## ordered Zr0.25Ti0.75O2 (C222)
r²SCAN results
computed smallest valence-to-conduction band gap at the same k-point: 2.663 eV

## SrAl2Si2 (P-3m1)
RPBE results
N(E) within ~0.2 eV of EF: 0.124 states/eV per atom

## GeSiN2O (Cc), -3% biaxial strain in the (010) plane
PET-OMAD-S (machine-learned potential) results
mean atomic volume: 12.3 Å³/atom

## Al3B5As8 (P3m1)
PBE+D3(BJ) results
mean atomic volume: 16.4 Å³/atom